Simulation summary

orthorhombic PtSi (Pnma)
functional: DFT-r2SCAN
N(E) within ~0.2 eV of E_F: 0.229 states/eV per atom

Sr2BaPAs (P4mm)
functional: WC
conduction-band effective mass: 0.27 mₑ

Ga2AsBr (R3m), -0.5% isotropic strain within the (0001) plane
functional: rev-vdW-DF2
total energy per atom referenced to zero strain: 0.423 meV atom⁻¹
half-trace of the in-plane stress tensor (compression negative): -0.395 GPa

SnTiBa2O6 (P4/mmm)
functional: DFT-PBE
volume: 14.0 A^3/atom

W2NbTa (C2/c)
functional: DFT-PBE
heat of formation: -0.06 eV/atom

GeSiC2 (P3m1), P3m1-ordered, unlike-pair fraction 25%
functional: DFT-PBEsol
volume: 11.2 A^3/atom

Ti5SiN8 (F-43m)
functional: DFT-r2SCAN
conduction-band effective mass: 0.31 mₑ

Hf4SeS3Te4, 2D sheet, -1% in-plane biaxial strain
functional: DFT-PBE
N(E) within ~0.2 eV of E_F: 0.215 states/eV per atom